Calculations on the reaction [C4H9S]* + InMe3 → Me* + [C4H9S]InMe2 (InMe3 = trimethylindium) at a full inhibitor layer of butanethiol (bound by BuSH + OH* → C4H9S* + H2O; 3.3 per nm²) on amorphous HfO₂ surface with an OH density of 6.7 nm⁻² (supercell area 1.19 nm², p_gas = 10 Pa) with transition-state theory on rev-vdW-DF2//r²SCAN+rVV10 (remark: not checked against measurements; from a constrained structure, not a true saddle; one patch of a glass that a learned potential made; the products lie above the transition state; with estimated vibrations) yield a log k (base 10, k in s⁻¹) for the surface reaction from the adsorbed state at 250 °C of 4.2. Calculations on the reaction Hf(NMe2)4 → Hf(NMe2)3* + NMe2* (Hf(NMe2)4 = tetrakis(dimethylamido)hafnium) at a full inhibitor layer of aniline (bound by aniline → C6H6N* + ½ H2; 3.7 per nm²) on Cu(110) (clean surface) (supercell area 1.08 nm², p_gas = 10 Pa) with transition-state theory on rev-vdW-DF2//r²SCAN+rVV10 (remark: not checked against measurements; an unconfirmed saddle; with estimated vibrations) yield a log k (base 10, k in s⁻¹) for the surface reaction from the adsorbed state at 250 °C of -15.2. Calculations on the reaction C5H7N2* + H2O → IMe + OH* at a full inhibitor layer of 1,3-dimethylimidazol-2-ylidene (bound by IMe → C5H7N2* + ½ H2; 3.8 per nm²) on Ru(0001) (clean surface) (supercell area 1.57 nm², p_gas = 10 Pa) with transition-state theory on rev-vdW-DF2//r²SCAN+rVV10 (remark: r2SCAN+rVV10 missed its lab check on layers' densities and losses; may be too slow, as its settled product isn't used; with estimated vibrations) yield a log k (base 10, k in s⁻¹) for the surface reaction from the adsorbed state at 250 °C of -0.3. Calculations on the reaction Ru(tmm)(CO)3 → Ru(tmm)(CO)2* + CO (Ru(tmm)(CO)3 = tricarbonyl(trimethylenemethane)ruthenium) at a full inhibitor layer of octylphosphonic acid (bound by OctPO3H2 + OH* → PC8H18O3* + H2O; 4.1 per nm²), less one molecule per cell, on amorphous SiO₂ surface with an OH density of 4.1 nm⁻² (supercell area 1.45 nm², p_gas = 10 Pa) with transition-state theory on optB88-vdW//r²SCAN+rVV10 (remark: not checked against measurements; a higher saddle may lie on the way; from a constrained structure, not a true saddle; one patch of a glass that a learned potential made; the reference layer relaxed to a lower form; the slab has a lower form; with estimated vibrations) yield a log k (base 10, k in s⁻¹) for the surface reaction from the adsorbed state at 250 °C of -11.4. Calculations on the reaction [C5H7O2]* + MoCp2H2 → H* + [C5H7O2]MoH(C5H5)2* (MoCp2H2 = bis(cyclopentadienyl)dihydridomolybdenum) at a full inhibitor layer of acetylacetone (enol) (bound by Hacac → C5H7O2* + ½ H2; 2.7 per nm²) on bare W(110) (1.48 nm² cell, gas at 10 Pa) with transition-state theory on optB88-vdW//r²SCAN+rVV10 (remark: not checked against measurements; from a constrained structure, not a true saddle; with estimated vibrations) yield a log k (base 10, k in s⁻¹) for the surface reaction from the adsorbed state at 250 °C of -39.4.